Computed values

Formula, Theory, Remark, log10 of the forward rate constant in s⁻¹ at 200 °C, log10 of the forward rate constant in s⁻¹ at 300 °C, log10 of the forward rate constant in s⁻¹ at 400 °C, "log10(k_rev/s⁻¹) at 300 °C, per site at unit coverages"
CH2CHCH2* → CH2CCH2* + H* on Mo(111), harmonic transition-state theory on rev-vdW-DF2, this method missed its lab check on barriers, 6.2, 7.4, 8.2, 5.4